Computed values

[diffusion Monte Carlo on cohesion (with LDA's fixed nodes)] K2B12H12 (Fm-3, #202): E_coh (DMC) = 4.36 eV atom⁻¹
[diffusion Monte Carlo on cohesion (with LDA's fixed nodes)] MgP4 (P2_1/c, #14): E_coh (DMC) = 3.39 eV atom⁻¹
[diffusion Monte Carlo on cohesion (with LDA's fixed nodes)] Na2MgBr4 (Cmmm, #65): E_coh (DMC) = 3.128 eV atom⁻¹
[diffusion Monte Carlo on cohesion (with LDA's fixed nodes)] monazite-type CaSeO4: E_coh (DMC) = 4.36 eV atom⁻¹
[diffusion Monte Carlo on cohesion (with LDA's fixed nodes)] CsCOF3 (P2_1/c, #14): E_coh (DMC) = 4.38 eV atom⁻¹
[diffusion Monte Carlo on cohesion (with LDA's fixed nodes)] Sr3Zr2O7 (I4/mmm): E_coh (DMC) = 6.50 eV atom⁻¹
[diffusion Monte Carlo on cohesion (with LDA's fixed nodes)] NaAlS2 (I-42d, #122): E_coh (DMC) = 4.09 eV atom⁻¹
[diffusion Monte Carlo on cohesion (with LDA's fixed nodes)] Ca3NBr3 (P2_1/m, #11): E_coh (DMC) = 3.99 eV atom⁻¹